{"compound": "P1 Ru1 S1", "space_group": "P21/c", "system": "(100) face, 16.0 Å thin film", "method": "hybrid DFT (HSE06)", "theoretical minimum direct energy gap [eV]": 1.147}